| compound | space group | case | method | remark | result |
|---|---|---|---|---|---|
| β-Ga2O3 | - | complex formed by a N dopant on an O site and a S dopant on an O site, minimum-energy configuration at every charge state | HSE06 | not checked against measurements | change in formation energy at a hydrostatic volume change of -1.5% (charge +3, Fermi level at the valence band top) 250 meV; change in formation energy at a hydrostatic volume change of +1.5% (charge +3, Fermi level at the valence band top) -256 meV; change in formation energy at -2% biaxial strain in the (001) plane (charge +3, Fermi level at the valence band top) 197 meV; change in formation energy at +2% biaxial strain in the (001) plane (charge +3, Fermi level at the valence band top) 114 meV; change in formation energy at -1% strain under uniaxial stress along [100] (charge +3, Fermi level at the valence band top) -22 meV; change in formation energy at +1% strain under uniaxial stress along [100] (charge +3, Fermi level at the valence band top) 30 meV |
| GaSb | - | complex formed by a Be dopant on a Ga site and a vacancy on the Sb sublattice, minimum-energy configuration at every charge state | HSE06 | not checked against measurements | change in formation energy at a hydrostatic volume change of -1.5% (charge +2, Fermi level at the valence band top) 81 meV; change in formation energy at a hydrostatic volume change of +1.5% (charge +2, Fermi level at the valence band top) -85 meV; change in formation energy at +2% biaxial strain in the (001) plane in the most favourable orientation (charge +2, Fermi level at the valence band top) 117 meV; change in formation energy at +1% strain under uniaxial stress along [110] in the most favourable orientation (charge +2, Fermi level at the valence band top) 28 meV |
| theta-Al2O3 | - | complex formed by a Hf dopant on an Al site and a N dopant on an O site, minimum-energy configuration at every charge state | HSE06 | not checked against measurements | change in formation energy at a hydrostatic volume change of -1.5% (charge 0) 252 meV; change in formation energy at a hydrostatic volume change of +1.5% (charge 0) -246 meV; change in formation energy at -2% biaxial strain in the (001) plane (charge 0) 563 meV; change in formation energy at +2% biaxial strain in the (001) plane (charge 0) -538 meV; change in formation energy at -1% strain under uniaxial stress along [100] (charge 0) 81 meV; change in formation energy at +1% strain under uniaxial stress along [100] (charge 0) -81 meV |
| monoclinic ZrO2 | P21/c | N on O's site next to Sc on Zr's site, in its lowest form at each charge | HSE06 | the supercell may bias an open shell's anisotropy; not checked against measurements | change in formation energy at a hydrostatic volume change of -1.5% (charge +1, Fermi level at the valence band top) 33 meV; change in formation energy at a hydrostatic volume change of +1.5% (charge +1, Fermi level at the valence band top) -27 meV; change in formation energy at -2% biaxial strain in the (001) plane (charge +1, Fermi level at the valence band top) -35 meV; change in formation energy at +2% biaxial strain in the (001) plane (charge +1, Fermi level at the valence band top) -65 meV; change in formation energy at -1% strain under uniaxial stress along [100] (charge +1, Fermi level at the valence band top) 23 meV; change in formation energy at +1% strain under uniaxial stress along [100] (charge +1, Fermi level at the valence band top) -21 meV |